Computed values

According to HSE, Pb2Zr3O8 (C2/m) has a shear modulus (Hill average) of 30.77 GPa, a Young's modulus (Hill average) of 77.16 GPa, a Poisson's ratio (Hill average) of 0.254, a longitudinal speed of sound in a polycrystal of 3.825 km/s, a transverse speed of sound in a polycrystal of 2.197 km/s and an elastic Debye temperature of 286.2 K.
According to PET-OMAD-S (machine-learned potential), Sc2ZrGa2 (P4/mbm) has a shear modulus (Hill average) of 39.08 GPa, a Young's modulus (Hill average) of 100.6 GPa, an elastic constant C11 of 135.4 GPa, an elastic constant C12 of 59.95 GPa, an elastic constant C13 of 62.81 GPa and an elastic constant C33 of 85.14 GPa.
According to SevenNet-l3i5+D3(BJ) (machine-learned potential), Pb2TiSnO6 (P4/mmm) has a shear modulus (Hill average) of 85.25 GPa, a Young's modulus (Hill average) of 217.8 GPa, an elastic constant C11 of 281.0 GPa, an elastic constant C12 of 113.4 GPa, an elastic constant C13 of 100.7 GPa and an elastic constant C33 of 276.2 GPa.
At the SevenNet-l3i5 (machine-learned potential) level, CaBiO2I (Cmcm) shows a shear modulus (Hill average) of 16.77 GPa, a Young's modulus (Hill average) of 43.75 GPa, a Poisson's ratio (Hill average) of 0.305, a longitudinal speed of sound in a polycrystal of 3.136 km/s, a transverse speed of sound in a polycrystal of 1.662 km/s and an elastic Debye temperature of 196.4 K.
According to PET-OMAD-S (machine-learned potential), β′-TiCu4 has a shear modulus (Hill average) of 55.00 GPa, a Young's modulus (Hill average) of 146.1 GPa, an elastic constant C11 of 196.2 GPa, an elastic constant C12 of 108.2 GPa, an elastic constant C13 of 122.7 GPa and an elastic constant C33 of 174.5 GPa.
According to PET-OMat-S (machine-learned potential), Ba3Sr2CaPd3Ag3 (C2) has a shear modulus (Hill average) of 13.86 GPa, a Young's modulus (Hill average) of 35.79 GPa, a highest zone-centre vibration of the computed cell of 150.8 cm⁻¹, an energy of mixing from BaSrPdAg and BaCaPdAg in the Amm2 structure of 1.143 meV/atom, a Poisson's ratio (Hill average) of 0.291 and a longitudinal speed of sound in a polycrystal of 2.899 km/s.
According to PET-OMat-S (machine-learned potential), TiNb2Si6 (C222) has a shear modulus (Hill average) of 117.2 GPa, a Young's modulus (Hill average) of 283.1 GPa, a highest zone-centre vibration of the computed cell of 390.0 cm⁻¹, a Poisson's ratio (Hill average) of 0.207, a longitudinal speed of sound in a polycrystal of 7.904 km/s and a transverse speed of sound in a polycrystal of 4.804 km/s.
According to MACE-MPA-0 (machine-learned potential), BaGa4O7 (P6_3/m) has a shear modulus (Hill average) of 59.78 GPa, a Young's modulus (Hill average) of 154.8 GPa, an elastic constant C11 of 207.2 GPa, an elastic constant C12 of 100.5 GPa, an elastic constant C13 of 68.98 GPa and an elastic constant C33 of 239.8 GPa.
According to PET-MAD-S 1.6 (machine-learned potential), Hf2TaRh3Zn6 (Cmm2) has a shear modulus (Hill average) of 35.34 GPa, a Young's modulus (Hill average) of 97.06 GPa, a highest zone-centre vibration of the computed cell of 203.6 cm⁻¹, an energy of mixing from TaRhZn2 and HfRhZn2 in the P4mm structure of 21.13 meV/atom, a Poisson's ratio (Hill average) of 0.373 and a longitudinal speed of sound in a polycrystal of 3.961 km/s.
At the PET-OMat-S (machine-learned potential) level, ordered Al0.75In0.25P0.25Sb0.75 (Pm) shows a shear modulus (Hill average) of 26.73 GPa, a Young's modulus (Hill average) of 68.00 GPa, a highest zone-centre vibration of the computed cell of 409.8 cm⁻¹, an energy of mixing from Al4PSb3 and In4PSb3 in the R3m structure of -3.071 meV/atom, a Poisson's ratio (Hill average) of 0.272 and a Vickers hardness (empirical estimate) of 4.036 GPa.
According to PET-MAD-S 1.6 (machine-learned potential), SnGe2N4 (Fd-3m) has a shear modulus (Hill average) of 130.4 GPa, a Young's modulus (Hill average) of 324.8 GPa, an elastic constant C11 of 306.4 GPa, an elastic constant C12 of 165.2 GPa, an elastic constant C44 of 196.5 GPa and a highest zone-centre vibration of the computed cell of 864.4 cm⁻¹.
At the Stillinger-Weber (force field) level, Cd6TeS4Se (Cm) shows a shear modulus (Hill average) of 34.24 GPa, a Young's modulus (Hill average) of 85.43 GPa, a highest zone-centre vibration of the computed cell of 370.6 cm⁻¹, an energy of mixing from Cd6S5Se and Cd6Te5Se in the Cm structure of 20.03 meV/atom, a Poisson's ratio (Hill average) of 0.247 and a longitudinal speed of sound in a polycrystal of 4.416 km/s.
At the PET-OMat-S (machine-learned potential) level, Ni5Pt3Sn8 (C2/m) shows a shear modulus (Hill average) of 36.75 GPa, a Young's modulus (Hill average) of 99.75 GPa, a highest zone-centre vibration of the computed cell of 240.7 cm⁻¹, an energy of mixing from PtSn and NiSn in the P63/mmc structure of 0.272 meV/atom, a Poisson's ratio (Hill average) of 0.357 and a longitudinal speed of sound in a polycrystal of 4.052 km/s.
According to PET-OMat-S+D3(BJ) (machine-learned potential), KSnH (Ama2) has a shear modulus (Hill average) of 8.90 GPa, a Young's modulus (Hill average) of 22.52 GPa, a Poisson's ratio (Hill average) of 0.266, a longitudinal speed of sound in a polycrystal of 2.901 km/s, a transverse speed of sound in a polycrystal of 1.639 km/s and an elastic Debye temperature of 181.9 K.
According to r²SCAN, ordered Ba0.75Sr0.25Se0.75Te0.25 (Immm) has a shear modulus (Hill average) of 22.52 GPa, a Young's modulus (Hill average) of 56.28 GPa, an energy of mixing from Ba4Se3Te and Sr4Se3Te in the I4/mmm structure of 10.19 meV/atom, a Poisson's ratio (Hill average) of 0.250, a longitudinal speed of sound in a polycrystal of 3.740 km/s and a transverse speed of sound in a polycrystal of 2.160 km/s.
At the SevenNet-l3i5 (machine-learned potential) level, MnFeAl4 (P4/mmm) shows a shear modulus (Hill average) of 54.11 GPa, a Young's modulus (Hill average) of 144.2 GPa, an elastic constant C11 of 174.4 GPa, an elastic constant C12 of 147.2 GPa, an elastic constant C13 of 114.0 GPa and an elastic constant C33 of 195.0 GPa.
According to GGA-PBEsol, Cs2TeO2F4 (C2/m) has a shear modulus (Hill average) of 8.72 GPa, a Young's modulus (Hill average) of 22.83 GPa, a Poisson's ratio (Hill average) of 0.308, a longitudinal speed of sound in a polycrystal of 2.562 km/s and a transverse speed of sound in a polycrystal of 1.348 km/s.
At the r2SCAN+rVV10 level, MnPtSe2S2 (P2/m) (remark: not the ground state) shows a shear modulus (Hill average) of 24.79 GPa, a Young's modulus (Hill average) of 61.98 GPa, a largest spin moment on one atom of 3.287 μB and a Poisson's ratio (Hill average) of 0.250.
According to PET-OMat-S (machine-learned potential), Nb2Mo3Si10 (Fmmm) has a shear modulus (Hill average) of 137.3 GPa, a Young's modulus (Hill average) of 330.5 GPa, a Poisson's ratio (Hill average) of 0.204, a longitudinal speed of sound in a polycrystal of 7.882 km/s, a transverse speed of sound in a polycrystal of 4.808 km/s and an elastic Debye temperature of 654.9 K.
According to SevenNet-0 (machine-learned potential), LaSbO4 (C2/c) has a shear modulus (Hill average) of 55.52 GPa, a Young's modulus (Hill average) of 144.4 GPa, a Poisson's ratio (Hill average) of 0.300, a longitudinal speed of sound in a polycrystal of 5.570 km/s, a transverse speed of sound in a polycrystal of 2.976 km/s and an elastic Debye temperature of 407.4 K.
According to SevenNet-l3i5 (machine-learned potential), Ba4GeTeIBr (P2/m) has a shear modulus (Hill average) of 8.66 GPa, a Young's modulus (Hill average) of 22.51 GPa, a highest zone-centre vibration of the computed cell of 104.3 cm⁻¹, an energy of mixing from Ba4GeTeI2 and Ba4GeTeBr2 in the P2/m structure of -2.874 meV/atom, a Poisson's ratio (Hill average) of 0.300 and a longitudinal speed of sound in a polycrystal of 2.579 km/s.
According to PET-OMat-S (machine-learned potential), La4SiAs2Se (P2/m) has a shear modulus (Hill average) of 32.45 GPa, a Young's modulus (Hill average) of 82.85 GPa and a Poisson's ratio (Hill average) of 0.277.
At the SevenNet-0 (machine-learned potential) level, CoPt2Ni3 (P-3m1) shows a shear modulus (Hill average) of 68.64 GPa, a Young's modulus (Hill average) of 189.1 GPa, an elastic constant C11 of 429.5 GPa, an elastic constant C12 of 268.3 GPa, an elastic constant C13 of 146.1 GPa and an elastic constant C33 of 377.6 GPa.
At the MACE-MPA-0 (machine-learned potential) level, ZrNi3Ge2 (P6_3/mmc) shows a shear modulus (Hill average) of 61.53 GPa, a Young's modulus (Hill average) of 164.2 GPa, an elastic constant C11 of 290.2 GPa, an elastic constant C12 of 149.1 GPa, an elastic constant C13 of 119.3 GPa and an elastic constant C33 of 183.6 GPa.